Simulation summary

With DFT (PBEsol), we obtain for double perovskite TaScCa2O6 a G-modulus of 94 GPa and a tensile modulus of 237 GPa.